First-principles data

formula  case  method  remark  core-level Hf 4f7/2 binding-energy shift (relative to the substrate's own line) [eV]
(-111)-oriented monoclinic HfO2 after surface hydroxylation (2.3 × 10¹⁴ terminal and 2.3 × 10¹⁴ bridging OH groups/cm²)  Hf atom (bonded to 3 N and 5 C) of intact adsorbed HfCp(NMe2)3, coverage 0.76 per nm²  PBEsol ΔSCF on r2SCAN+rVV10 geometries  its lab check passed, but had no case like this; less sure for a transition metal in a compound  -0.07